We ran RPBE on substitutional Te at the Σ9 (221)[1$\bar{1}$0] symmetric tilt grain boundary of fcc Cu (boundary area 0.39 nm² per tellurium atom, laterally clamped tension normal to the boundary at 0 K, bicrystal with 80 sites, least width 5.1 Å, boundary spacing 12 Å, clean bicrystal length as gauge length, tension counted positive) and found that its normal stress at 13.5% strain is 6.4 GPa, its normal stress at 15% strain is 6.9 GPa and its normal stress at 18% strain is 7.2 GPa.